TASK on r2SCAN geometries predicts that Si3Ge in the P-4m2 structure with 1.56% substitution of Ge by B (1.9×10²⁰ cm⁻³) (ordered alloy supercell, periodic charge-neutral doping, pristine r2SCAN lattice constants, SOC not included) (remark: the same calculation in HSE06 missed its lab check) has a theoretical change in Eg on adding as many holes to the undoped host in jellium of 0.004 eV, a conductivity effective mass of the undoped host with an equal hole concentration in jellium of 0.287 m_0 and an unscreened plasma energy Ep of the host crystal with the same hole density compensated by jellium instead of dopant ions of 0.952 eV. PBE0-D3(BJ) predicts that the gas-phase reaction RuH2(CO)4 → RuH2(CO)3 + CO has a Ru-C bond length to the leaving ligand in the reactant of 1.964 angstrom, a sum of Wiberg-Mayer bond orders to the leaving ligand of 0.72, a relaxed force constant (1/compliance constant) of the scissile bond of 230 N/m, a Σq_Bader over the atoms of the leaving ligand, reactant state of -0.12 e and a ΔE_elec for dissociation into unrelaxed fragments of 180 kJ mol⁻¹. r2SCAN+rVV10 predicts that the reaction O-H* + ZrCp(NMe2)3 → O-Zr(NMe2)3* + CpH (ZrCp(NMe2)3 = (cyclopentadienyl)tris(dimethylamido)zirconium) on OH-terminated amorphous SiO2 (4.1 OH nm⁻²) (simulation cell cross-section 1.45 nm²) (remark: includes a surface proton's move; one patch of a glass that a learned potential made; the slab has a lower form) has a bond distance of the new Zr-O bond in the final state of 2.44 angstrom. binary-encounter-Bethe (BEB) theory on Hartree-Fock orbitals with an ωB97M-V threshold gives gaseous RuCl(CO) (name: carbonylchlororuthenium) (remark: not checked against measurements; Hartree-Fock's electronic state may differ from DFT's; a ground state's spin is unsure) a total electron-impact ionization cross section at 70 eV of 10.8 Å², a total electron-impact ionization cross section at 100 eV of 10.7 Å², a total electron-impact ionization cross section at 200 eV of 8.71 Å², a total electron-impact ionization cross section at 500 eV of 5.26 Å² and a total electron-impact ionization cross section at 1000 eV of 3.22 Å². r2SCAN + Boltzmann transport with a constant mean free path gives HfCd (P4/nmm, tetragonal) (r2SCAN lattice parameters and atomic positions) (remark: this method missed its lab check; a component's sign depends on the scattering that is assumed) an ordinary low-field Hall coefficient RH for B ∥ a at 295 K (negative for electrons) of 5.69 ×10⁻¹⁰ m³/C, an ordinary Hall resistivity per unit field ρH/B at 295 K for weak B along c (negative for electron-like conduction) of -1.45 ×10⁻¹⁰ m³/C and an ordinary Hall coefficient R0 in the weak-field limit at 295 K, averaged over directions (negative for electron-like carriers) of 3.31 ×10⁻¹⁰ m³/C. HSE06 on r2SCAN geometries predicts that an In atom (bonded to 5 O and 1 H; to 5 O without the defect; 2.12 Å from the defect) at interstitial H (charge -1; as H on metal; nearest metals In at 1.8 Å, In at 2.1 Å, Zn at 2.2 Å, Zn at 2.8 Å and Ga at 3.0 Å) in amorphous indium gallium zinc oxide with an atomic ratio of In:Ga:Zn = 4:1:1 (remark: such values missed their lab check, which had only other elements; a learned potential made the glass; the structure isn't a minimum in HSE06; usually not the lowest form at this charge) has a ¹¹⁵In quadrupole coupling C_Q (eQV_zz/h) of -249 MHz. r2SCAN predicts that the 36 Ga atoms in amorphous In-Ga-O with In:Ga = 1:1 (pristine, quenched model 2) (remark: not checked against measurements; a learned potential made the glass) has a standard deviation of per-atom Ga 1s binding-energy shifts in the initial-state approximation of 0.27 eV, a most negative Ga 1s core-level binding-energy shift from the average (initial-state approximation) of -0.68 eV and a maximum initial-state Ga 1s binding-energy shift relative to the mean over these atoms of 0.48 eV. RPBE//rev-vdW-DF2 predicts that the reaction Ti(CH3CH(CH3)O)2(NH)* → Ti(CH3CH(CH3)O)(NH)* + CH3CH(CH3)O* on N/Ti-terminated TiN(100) (remark: this method puts whole depositions too far uphill) has an energy change of the surface reaction, each species adsorbed on its own of 0.93 eV. LAK + Landauer transport gives the fcc Cu Σ3(111)[1-10] symmetric tilt GB (coherent twin) with S solute (substitutional at Cu site, 3.01 solute atoms/nm²) (remark: the same calculation in r2SCAN missed its lab check on pure metals' clean boundaries; the solute hardly binds there; the solute's site lies off the boundary plane; may not be converged) an increase in resistance-area product over the clean boundary of 0.384 fΩ m², a Sharvin-corrected specific resistance of 0.409 fΩ m², a R̄ of 31.3 % and an area-normalized Landauer conductance of 0.7652 ×10¹⁵ S/m². transition-state theory on optB88-vdW//r2SCAN+rVV10 predicts that the reaction Mo(CO)6 → Mo(CO)5* + CO at a full inhibitor layer of benzenethiol (bound by PhSH + OH* → C6H5S* + H2O; 2.7 per nm²), less one molecule per cell, on amorphous Al2O3 with 7.2 OH per nm² (1.11 nm² cell, gas at 10 Pa) (remark: not checked against measurements; one patch of a glass that a learned potential made; the slab has a lower form; with estimated vibrations) has a log10 of the rate constant from the adsorbed state in s⁻¹ at 250 °C of -1.8. HISS gives a defect pair of H at an interstitial site and a substitutional Sn atom in diamond cubic Si (Fd-3m, cubic) (overall spin moment 0 μB when the defect charge is +1, 1 μB when it is 0, metastable arrangement when it is +1) (remark: one charge is never the lowest (negative U); such values missed their lab check) a photoluminescence linewidth at 0 K for recombination of a conduction-band electron with the defect in charge state +1 of 0.13 eV. r2SCAN+rVV10 predicts that the polar o-phase of HfO2 (Pca2₁) ((001) film, biaxial strain ε = +2%, uniform switching, oxygen passing through the cation planes via the Pbcm structure) has a volume per cation at the transition state of 32.81 Å³ and a theoretical VBM–CBM gap (at the transition state) of 4.51 eV. r2SCAN gives the hop of a single W impurity into an adjacent Ru vacancy in Ru (P6_3/mmc, hexagonal) (hop length 2.7 Å, hop vector (1, 1, 0) in units of the lattice vectors a, b, c) (remark: not checked against measurements) a migration energy Em of 2.17 eV. detailed balance with unit sticking on optB88-vdW//rev-vdW-DF2 gives CH3NCH2 on Si-terminated TaSi2(10-12) (remark: the same calculation in rev-vdW-DF2 missed its lab check on binding energies) a log10 of the thermal desorption rate constant k_des in s⁻¹ at 200 °C of -1.5, a log10 of the thermal desorption rate constant k_des in s⁻¹ at 300 °C of 2.0 and a log10 of the thermal desorption rate constant k_des in s⁻¹ at 400 °C of 4.3. ωB97M-V/SMD//B3LYP-D4 gives the transition state in the aqueous cleavage of the Si-Ge bond of SiH2(GeH3)-GeH3 (a cluster model of SiGe) by two HF (3 further explicit waters, etchant at 1 mol/L, its parts already together, direct path with no adduct; at this point: Si-F forms, Si-Ge breaks and 5 H transfers) a WBI(Si–Ge_leaving) of 0.08, a net atomic charge of the silicon centre from intrinsic atomic orbitals of 0.89 e, an IAO charge on the leaving Ge of -0.25 e and a Si-F WBO (bond being formed) of 0.56. r2SCAN gives an O atom (bonded to 2 Ga and 1 Zn; 3.11 Å from the defect) at an O vacancy holding one H (charge +1; as H on metal; the missing O was bonded to 1 Ga and 2 Zn; nearest metals Ga at 1.6 Å, Zn at 2.0 Å, Zn at 2.1 Å, Zn at 3.4 Å and Ga at 3.6 Å) in low-density amorphous InGaZnO4 (5.24 g/cm³) (remark: not checked against measurements; a learned potential made the glass; without the cell's charged background, about 0.2 eV higher per unit of positive charge; with the core hole its sign may differ) an initial-state oxygen 1s core-electron binding energy minus its mean value in the film without defects of -0.20 eV and an initial-state O 1s core-level binding energy shift relative to the same atom in the defect-free structure of 0.02 eV. transition-state theory on rev-vdW-DF2//r2SCAN+rVV10 gives the etch step (*NH)2(*O)Si(OH) + HF(g) → (*NH)(*O)SiF(OH) + *NH2 (HF breaking the Si-N back bond, with a neighbouring group of the surface as the proton's relay) on amorphous Si2N2O with 1.7 NH2, 3.4 OH and 3.4 NH per nm² (at the Si that starts bonded to O at 1.62, O at 1.66, N at 1.70 and N at 1.73 Å, whose 1.70 Å bond breaks, 1.18 nm² cell) (remark: r2SCAN+rVV10 missed its lab check on barriers; a higher saddle may lie on the way; its edge-sharing tetrahedra may be unusually reactive; one patch of a glass that a learned potential made; one site of one small amorphous model; the surface is metastable, as it has a lower form) a base-10 logarithm of the reaction rate in s⁻¹ per unoccupied site, starting from the gaseous reactant at 1 Torr and 250 °C of -3.2, a base-10 logarithm of the reaction rate in s⁻¹ per unoccupied site, starting from the gaseous reactant at 1 Torr and 600 °C of -1.0, a log10 of the rate constant in s⁻¹ for passage from the adsorbed state through the TS at 25 °C of -10.4, a log10 of the rate constant in s⁻¹ for passage from the adsorbed state through the TS at 250 °C of -0.6 and a log10 of the rate constant in s⁻¹ for passage from the adsorbed state through the TS at 600 °C of 4.6. PBEsol on HSE06 geometries predicts that a C-on-O substitution in ordered Hf0.5Zr0.5O2 (Pc, monoclinic) (spin-1/2 center of approximate C1 symmetry in the -1 charge state, on the O site bonded to 2 Hf and 2 Zr (mean bond length 2.19 Å), polar o-phase, Hf and Zr ordered on alternate (001) planes) (remark: this charge is never the stable one) has a total net spin on carbon atoms of 0.61 electrons, a total net spin on hafnium atoms of 0.05 electrons, a total net spin on oxygen atoms of 0.24 electrons and a total net spin on zirconium atoms of 0.10 electrons. r2SCAN+rVV10 predicts that Ti on Mo's site in 3R-MoS2 (R3m) has a Bader charge on Ti for defect charge state q = -1 of 1.66 e and a Bader charge on Ti for defect charge state q = -2 of 1.64 e. PBEsol ΔSCF on HSE06 geometries predicts that an Al atom (bonded to 4 O at 1.77 to 1.98 Å and 1 Si at 2.58 Å; 1.5 Å from the defect's centre; 0.2 Å into the amorphous Al2O3 from the interface) at an O vacancy (charge 0; 0.5 Å into the amorphous SiO2 from the interface) in a stack of amorphous Al2O3 film on amorphous SiO2 (remark: atoms' shifts narrowly missed their lab check; one small model of the interface; the frozen core made Al's shifts 12% off in test molecules) has an Al 2p BE shift vs. the same atom without the defect of 0.06 eV, a ΔEB^initial(Al 2p) vs. the same atom without the defect of 0.43 eV and a final-state (screening) contribution to the Al 2p binding energy shift relative to the same atom in the defect-free structure of -0.37 eV. PBE0-D3(BJ)//ωB97X-D3(BJ) gives the gas-phase dissociation Ru(allyl)Br(CO)3 → RuBr(CO)3 + allyl (remark: not checked against measurements) a BDE at 0 K of 2.47 eV. HSE06 on r2SCAN+rVV10 geometries gives bilayer α-In2Se3 with AbBcA BaCcB stacking (tetrahedral sides facing away from each other) (under -2% biaxial strain, stacking listed bottom to top, anions in uppercase) (remark: not checked against measurements; a layer's own planes slip at some shifts, so it may keep its form only by symmetry) a mean on-site electrostatic potential of the top layer with respect to that of the bottom layer of 12.6 mV. LDA gives wz-GaN with a cation-site B concentration of 8.33% ((0001) film, εxx = εyy = +2%, single SQS cell (Ga44B4N48)) (remark: the same calculation in HSE06 missed its lab check) a theoretical VBM–CBM gap (counting any defect levels) of 2.14 eV. ωB97M-V/SMD//B3LYP-D4 gives Si–N bond cleavage by F⁻ in the silicon nitride cluster model Si(NH2)3-N(SiH3)2 in aqueous solution (3 additional explicit water molecules, 1 M etchant, associative mechanism) (remark: this method missed its lab check) a complexation free energy at 25 °C (reactant complex minus separated reactants) of 28.4 kJ mol⁻¹, a Gibbs energy of activation Δ‡G for TS1 measured from the isolated reactants (formation of the Si-F bond, 25 °C) of 53.2 kJ mol⁻¹, a Gibbs energy of the addition intermediate at 25 °C measured from the isolated reactants of 49.5 kJ mol⁻¹, a free energy of the second transition state (Si–N bond breaking) relative to the isolated reactants at 25 °C of 85.8 kJ mol⁻¹ and a Gibbs energy ΔG of the post-reactive complex relative to the reactants at infinite separation (25 °C) of 14.4 kJ mol⁻¹. r2SCAN predicts that a Ga atom (bonded to 5 O at 1.88 to 2.01 Å) in amorphous indium gallium zinc oxide with an atomic ratio of In:Ga:Zn = 3:1:1 (pristine, quenched model 2) (remark: such values missed their lab check; a learned potential made the glass) has a ⁷¹Ga NMR quadrupolar coupling parameter C_Q of 7.2 MHz and an EFG asymmetry parameter η of 0.14. transition-state theory on rev-vdW-DF2//r2SCAN+rVV10 (no better than guessing on published processes) predicts that the initial uptake of methoxo(methyl)bis(methylcyclopentadienyl)hafnium with no inhibitor on clean W(110) vs. a-Si3N4, σ(NH2) = 4.3 nm⁻², σ(NH) = 4.3 nm⁻² (under 10 Pa of precursor) (remark: this method missed its lab check on sticking probabilities; first steps on ideal surfaces, not a film's selectivity; one patch of a glass that a learned potential made; the slab has a lower form; this approach missed its lab check on selectivity; uptake on W(110) may be too high) has a log10 of the ratio of the uptake rate on W(110) to that on Si3N4 at 150 °C of 10.3, a log10 of the ratio of the uptake rate on W(110) to that on Si3N4 at 250 °C of 10.1 and a log10 of the ratio of the uptake rate on W(110) to that on Si3N4 at 350 °C of 9.9. rev-vdW-DF2 gives the (101) surface plane of NiSi (Pnma, orthorhombic) (outer planes as cut: Si/Si/Si/Ni at depths of 0.0/0.7/1.4/1.5 Å, axes: 5.2 × 3.4 × 5.6 Å) (remark: not checked against measurements) a surface energy γ (at mid-range chemical potentials) of 2.19 J m⁻², a surface energy γ (Si-poor limit) of 2.31 J m⁻² and a surface energy γ (Si-rich limit) of 2.08 J m⁻². harmonic transition-state theory on optB88-vdW//rev-vdW-DF2 predicts that the reaction CH3C(C)O* + O* → CH2C(C)O* + OH* on Mo(110) (remark: the same calculation in rev-vdW-DF2 missed its lab check on barriers) has a log10 of the forward rate constant in s⁻¹ at 200 °C, per site at unit coverages of -2.5, a log10 of the forward rate constant in s⁻¹ at 300 °C, per site at unit coverages of 0.1, a log10 of the forward rate constant in s⁻¹ at 400 °C, per site at unit coverages of 1.9 and a log10 of the reverse rate constant in s⁻¹ at 300 °C, per site at unit coverages of 8.4. r2SCAN+rVV10//rev-vdW-DF2 predicts that the reaction Rh(acac)3(g) + 9 Zn(C2H5)2(g) → Rh(s) + 9 Zn(g) + 45/2 C2H4(g) + 6 CO(g) + 21/2 H2(g) (acac: acetylacetonate) (remark: this method missed its lab check, putting depositions too far uphill) has an electronic contribution to the reaction energy of 35.74 eV, a reaction Gibbs energy at 200 °C with all gaseous species at partial pressures of 1 bar of 7.78 eV, a reaction Gibbs energy at 300 °C with all gaseous species at partial pressures of 1 bar of 2.72 eV and a reaction Gibbs energy at 400 °C with all gaseous species at partial pressures of 1 bar of -2.31 eV. dielectric-dependent range-separated hybrid r2SCAN gives a vacancy of Se beside a vacancy of Se across the layer in free-standing monolayer 1T-ZrSe2 (remark: a shallow level, mostly set by the cell's size; depends on the cell's size; an unsure charge correction; such values missed their lab check) a (+2/+1) thermodynamic transition level above the valence band edge of 0.96 eV, a (+2/+1) thermodynamic transition level below the conduction band edge of 0.86 eV and a defect level ε(+2/+1) with respect to the vacuum level of -5.54 eV. r2SCAN predicts that an O atom (neighbours Ga at 1.86 Å (which has 4 O), Ga at 1.93 Å (3 O), Zn at 1.93 Å (4 O); 2.73 Å from the defect) at an O vacancy (charge +1; the missing O was bonded to 2 Ga and 1 Zn; nearest metals Ga at 1.7 Å, Zn at 2.6 Å, Zn at 3.1 Å, Ga at 3.2 Å and Zn at 3.5 Å) in amorphous indium gallium zinc oxide with an atomic ratio of In:Ga:Zn = 1:3:6 (remark: a learned potential made the glass; this form is never the stable one in HSE06) has a Ns↑ − Ns↓ in the atom's PAW sphere of 0.009 electrons and a p-projected spin density integrated over the atomic PAW sphere of 0.038 electrons. CCSD(T)//PBE0-D3(BJ) predicts that the gas-phase reaction Cr(CO)5(N2) → Cr(CO)5 + N2 has a bond-breaking enthalpy at 298 K of 91.9 kJ mol⁻¹.